DFT results

Formula, Space group, Case, Functional, Remark, Result
amorphous In-Ga-Zn-O (In:Ga:Zn = 2:1:1), -, "O atom (bonded to 3 In; 3.49 Å from the defect) at an O vacancy (charge 0; the missing O was bonded to 2 In and 2 Zn; nearest metals Zn at 1.6 Å, In at 1.9 Å, In at 2.2 Å, Zn at 2.4 Å and In at 3.5 Å)", LAK on r2SCAN geometries, such values missed their lab check; a learned potential made the glass, oxygen-17 quadrupolar coupling C_Q 4.07 MHz
surface reaction CCHCHC(O)CHC_ads → CHCHC_ads + CCHCO_ads over Ru(10-15), -, -, rev-vdW-DF2, this method missed its lab check, "forward barrier Ea,fwd, referenced to the adsorbed reactant 0.52 eV"
Si₀.₅Ge₀.₅(100)-(2×1) slab whose dimer atoms each carry one H, -, "C atom (in C2H5O2; bonded to H, 2 O and C) of reacted acetic acid (turned into C2H5O2 (with H from the slab, on Si)), coverage 0.82 per nm²", r2SCAN ΔSCF on r2SCAN+rVV10 geometries, not checked against measurements; one random arrangement of the alloy; other products may be lower, "C 1s XPS chemical shift referenced to the C atom bonded to C and 2 O in the free AcOH molecule -2.68 eV; initial-state contribution to the C 1s core-level shift relative to C bonded to 2 O and C in gas-phase AcOH -0.31 eV; relaxation contribution to the C 1s chemical shift, referenced to carbon bonded to 2 O and one C in the free AcOH molecule -2.37 eV"
CuAu-I ordered InGaAs₂, -, "O_As center, In and Ga in alternate (001) planes (the real alloy is mostly random), charge +1, atom: In with 1 O at 2.22 Å and 3 As at 2.62 to 2.68 Å, 2.2 Å from the defect", HSE06 ΔSCF on r2SCAN geometries, "such values missed their lab check, which had only other elements; one k-point can split like atoms by about 0.3 eV", In 3d binding energy shift with respect to the pristine bulk 0.56 eV
C₂H₅* + O* → CH₃CH* + OH* on Rh(211), -, -, harmonic transition-state theory on rev-vdW-DF2, this method missed its lab check on barriers, "log₁₀(k1/s⁻¹), forward step, per site with θ = 1 for each adsorbed reactant, T = 200 °C 1.5; log₁₀(k1/s⁻¹), forward step, per site with θ = 1 for each adsorbed reactant, T = 300 °C 3.4; log₁₀(k1/s⁻¹), forward step, per site with θ = 1 for each adsorbed reactant, T = 400 °C 4.7; log10 of the site-normalized backward rate constant in s⁻¹ at unit coverages, 300 °C 0.6"
HF on Ge(100)-(2×1) with each dimer atom capped by a single Cl, -, "coverage 0.78 per nm², intact", RPBE-D3//r2SCAN+rVV10, not checked against measurements, adsorption energy (negative if bound) -0.23 eV
ruthenium aluminide, "Pm-3m, #221", Al substituting for Ru at the unstable stacking fault for [001] slip on the (110) plane, RPBE on r2SCAN geometries, "not checked against measurements; the straight path's top, though a path that relaxes sideways is lower", "ΔE_seg (site adjacent to the fault plane, nearest position, negative = segregation favored) 0.122 eV; segregation energy at the lowest-energy site near the fault (negative = bound) -0.012 eV"
Sc + Hg system (two neutral atoms in free space), -, "lowest electronic state found, spin-unrestricted", scalar-relativistic r2SCAN, -, net number of unpaired electrons at 2.2 Å 3; net number of unpaired electrons at 2.4 Å 3; net number of unpaired electrons at 2.6 Å 3
heavily doped SiGe (F-43m) with 0.926% substitution of Si by Al ([Al] = 2.2×10²⁰ cm⁻³), -, "ordered alloy, periodic array of neutral dopants, at the undoped r2SCAN lattice, no spin-orbit coupling", TASK on r2SCAN geometries, the same calculation in HSE06 missed its lab check, "computed hole-induced band gap change in the pristine host (jellium model, equal carrier density) 0.005 eV; hole optical mass in the jellium-doped pure host at equal carrier density 0.264 m_e; unscreened intraband plasma energy ħω_p of the undoped host cell charged with an equal number of holes in jellium 1.06 eV"
bare W(110) surface, -, "reaction [C6H5N]H* + Hf(OiPr)4 → [C6H5N]Hf(OiPr)3* + iPrOH (Hf(OiPr)4 = tetraisopropoxohafnium) at a full inhibitor layer of aniline (bound by aniline → C6H6N* + ½ H2; 2.0 per nm²), 1.48 nm² cell", optB88-vdW//r2SCAN+rVV10, not checked against measurements, "transition-state energy relative to the separated reactants -1.29 eV; surface reaction barrier starting from the adsorbed state 0.73 eV; reaction energy before product desorption, relative to the separated reactants -1.45 eV; overall energy change of reaction from isolated reactants to isolated products -1.27 eV"
amorphous In-Ga-Zn-O (In:Ga:Zn = 1:3:6), -, "Zn atom (bonded to 4 O and 1 H; to 5 O without the defect; 2.05 Å from the defect) at an O vacancy holding one H (charge +1; as H on metal; the missing O was bonded to 2 Ga and 2 Zn; nearest metals Ga at 1.8 Å, Ga at 2.3 Å, Zn at 2.3 Å, Zn at 2.5 Å and Zn at 3.2 Å)", r2SCAN meta-GGA, such values missed their lab check; a learned potential made the glass, QCC C_Q for Zn-67 -22.5 MHz; asymmetry ηQ of the quadrupole coupling tensor 0.54
amorphous In-Ga-Zn-O (In:Ga:Zn = 5:1:6), -, "O atom (bonded to 1 In and 3 Zn; 3.08 Å from the defect) at an O vacancy (charge 0; the missing O was bonded to 4 In; nearest metals In at 1.5 Å, In at 2.1 Å, In at 2.2 Å, In at 2.6 Å and Zn at 3.7 Å)", LAK on r2SCAN geometries, such values missed their lab check; a learned potential made the glass, oxygen-17 quadrupolar coupling C_Q -2.08 MHz